| formula | space group | functional | remark | excess enthalpy over a mechanical mixture of Fm-3m NbRu2Ga and Fm-3m NbRu2In [meV per atom] |
|---|---|---|---|---|
| Nb3Ru6InGa2 | Immm | LDA | doubtful: it includes the strain energy of another functional's geometry | 8.486 |